HSE06 hybrid DFT gives MnLi$_2$GeSe$_4$ in I$\bar{4}$2m (spins parallel) a maximum atom-resolved spin moment of 4.412 μ_B.